Computed values

According to DFT-r2SCAN, O3Sr (space group Aea2) ([100], [010] shear strain component = +4.5%) has a static relative permittivity of 9.0.